Simulation summary

Crystal; Symmetry; Theory; Remark; ΔHf [eV atom⁻¹]
SiAl₅; C2/m, no. 12; SevenNet-0 (machine-learned potential); -; 0.1
SrCd₄La intermetallic; F4̄3m, no. 216; AM05; doubtful: it includes the strain energy of another functional's geometry; -0.3